First-principles data

According to r²SCAN, cubic YRhCuZn (space group F-43m) (fixed YRhPdZn cell) has a DOS near EF (about ±0.2 eV) of 0.556 states/eV per atom and a mean carrier speed at the Fermi energy of 5.808 10⁵ m/s.
According to HSE06, orthorhombic Pd5Ag3 (space group Cmmm) has a volume per atom of 15.9 Å^3/atom.
According to BLYP, monoclinic BaSrCdTeO6 (space group Cm) has a volume per atom of 15.4 Å^3/atom.
According to PBEsol+DMFT, rhombohedral Ti2Co3Cu (space group R-3m) has a maximum dynamically screened moment of a d shell in the paramagnetic state of 0.305 Bohr magnetons, a highest instantaneous on-site magnetic moment of the d electrons of 1.644 Bohr magnetons and a quasiparticle mass enhancement of 1.427.
According to PBEsol, SrRhGa (space group P4/nmm) has a calculated bandgap energy of 0.00 eV.
According to MACE-MPA-0+D3(BJ) (machine-learned potential), rhombohedral Ba3NiO4 (space group R-3c) has a frequency of the lowest Γ-point optical mode (negative values denote imaginary frequencies) of 46.24 cm-1.
According to WC, orthorhombic strontium carbonate (SrCO3) (space group Imm2) has an average electron effective mass of 0.60 m₀.
At the r²SCAN level, cubic BaCa3Pd (space group Pm-3m) shows a direction-averaged ωp of 2.687 eV and a direction-averaged ρλ of 24.48 10⁻¹⁶ Ω m².
At the PET-OMAD-S (machine-learned potential) level, GaAl4As2N3 (space group C2) shows a bulk modulus of 125 GPa.
According to PBEsol, rhombohedral TiFeCo3Au (space group R3m) (remark: doubtful) has a volume per atom of 12.3 Å^3/atom.
According to r²SCAN, rhombohedral In3Ga5P2As6 (space group R3m) has a frequency of the lowest Γ-point optical mode (negative values denote imaginary frequencies) of 27.34 cm-1.
According to SevenNet-0 (machine-learned potential), Ca6MgCd3In2 (space group I4mm) (remark: without LO-TO splitting) has a highest phonon wavenumber at q = 0 (without LO–TO splitting) of 162 cm-1.
According to HLE17, rhombohedral silver aluminium sulfide (AgAlS2) (space group R-3m) (uniaxial strain ∥ [1-100]: -3.6%) has a calculated bandgap energy of 2.28 eV. As measured, unstrained AgAlS2 (chalcopyrite, I-42d) has a band gap of 3.13 eV.
At the LDA level, hexagonal ScGaCO (space group P63mc) shows a volume per atom of 11.6 Å^3/atom.
At the r²SCAN level, monoclinic In3AlAs2SbP (space group Cm) shows a directionally averaged hole effective mass (harmonic mean) of 0.136 m₀, a highest zone-center phonon frequency of the computed cell of 361.8 cm-1 and a mixing energy relative to In3AlAs2Sb2 and In3AlAs2P2 in the Cmm2 structure of 16.36 meV/atom.
At the r²SCAN level, orthorhombic Si2CSn (space group Fmm2) (-3% equibiaxial strain in (010)) shows a first-shell Sn bond distance (max.) of 2.171 Å and an ε⊥ (normal to the (010) plane) of 1.836 %.